Simulation summary

the gas-phase ion-pair formation e⁻ + SeMe(NCO) → SeMe⁺ + NCO⁻ + e⁻ was studied in CCSD(T)//ωB97X-D3(BJ) (remark: not checked against measurements), where its thermochemical reaction threshold ΔE(0 K) equals 7.90 eV.